{"formula": "GdFePt", "sg": "Imma, No. 74", "xc": "DFT-PBE", "net magnetization [μB/atom]": 3.06}
{"formula": "Mn3Fe5", "sg": "Cmm2, No. 35", "case": "+6.75% shear, axes [100] and [001]", "xc": "DFT-PBEsol", "net magnetization [μB/atom]": 1.63}
{"formula": "Li3Ga3VO8", "sg": "C2/m, No. 12", "xc": "PBE+U", "net magnetization [μB/atom]": 0.07}
{"formula": "manganese gallium nitride", "sg": "P4/mmm, No. 123", "case": "(001)-plane biaxial strain: +3%, cell clamped out of plane", "xc": "DFT-PBEsol", "remark": "not the ground state", "net magnetization [μB/atom]": 0.00}
{"formula": "KCrSn3O8", "sg": "Cm, No. 8", "xc": "PBE+U", "net magnetization [μB/atom]": 0.23}
{"formula": "Ba2FeNbO6", "sg": "P4/mmm", "xc": "DFT-PBE", "net magnetization [μB/atom]": 0.40}
{"formula": "FeCo2Pt", "sg": "Pmm2, No. 25", "xc": "AM05", "net magnetization [μB/atom]": 1.56}
{"formula": "Mn2Au3Ni3", "sg": "P-4m2, No. 115", "xc": "DFT (LDA)", "net magnetization [μB/atom]": 1.14}
{"formula": "Cu2MnN2", "sg": "P-3m1, No. 164", "xc": "DFT-HSE06", "net magnetization [μB/atom]": 0.56}
{"formula": "CsYV2O7", "sg": "Pmc21, No. 26", "xc": "DFT-r2SCAN", "net magnetization [μB/atom]": 0.00}
{"formula": "FeNiSbBr", "sg": "P3m1, No. 156", "case": "using the FeNiAsBr cell parameters", "xc": "DFT (LDA)", "net magnetization [μB/atom]": 0.50}
{"formula": "Fe2CoNiB4", "sg": "Pm, No. 6", "case": "(010) in-plane biaxial strain of +1%", "xc": "DFT-PBEsol", "net magnetization [μB/atom]": 0.15}
{"formula": "LaTiO2Te", "sg": "P4/mmm, No. 123", "xc": "DFT-PBE", "net magnetization [μB/atom]": 0.03}
{"formula": "CaVSi2O7", "sg": "Cmcm, No. 63", "xc": "PBE+U", "net magnetization [μB/atom]": 0.09}
{"formula": "Sr2TiRuO6", "sg": "I4/m, No. 87", "case": "(001) in-plane biaxial strain of -1.2%", "xc": "DFT-PBE", "net magnetization [μB/atom]": 0.20}
{"formula": "Fe3Pd", "sg": "P-6m2, No. 187", "xc": "revPBE", "net magnetization [μB/atom]": 2.01}
{"formula": "KLiMn3Se6", "sg": "C2, No. 5", "case": "under 12 GPa pressure", "xc": "AM05", "net magnetization [μB/atom]": 0.09}
{"formula": "Mn2SeTe", "sg": "P-4m2, No. 115", "xc": "HSE03", "remark": "not the ground state", "net magnetization [μB/atom]": 2.50}
{"formula": "HfCrN2", "sg": "P-6m2, No. 187", "xc": "r²SCAN+rVV10", "net magnetization [μB/atom]": 0.54}
{"formula": "lead iron tantalate", "sg": "P4/mmm, No. 123", "case": "(001)-plane biaxial strain: +2.4%, cell clamped out of plane", "xc": "DFT-r2SCAN", "remark": "not the ground state", "net magnetization [μB/atom]": 0.50}
{"formula": "Ruddlesden–Popper Na2Gd2Ti3O10", "xc": "PBE+U", "net magnetization [μB/atom]": 0.82}
{"formula": "CdMnTe2", "sg": "P-3m1, No. 164", "xc": "DFT-PBE", "net magnetization [μB/atom]": 1.18}
{"formula": "V2Ni2O3F9", "sg": "C2, No. 5", "xc": "PBE+U", "net magnetization [μB/atom]": 0.31}
{"formula": "Ni2FeClBr5", "sg": "P3m1, No. 156", "xc": "DFT (LDA)", "net magnetization [μB/atom]": 0.89}